DFT results

According to RPBE at r2SCAN's lattice, B on Al's site next to Sc on Al's site in wurtzite AlN in P63mc (charge 0, C1 symmetry) has a mean distance from B to 3 N neighbours (for the defect's B) of 1.648 Å.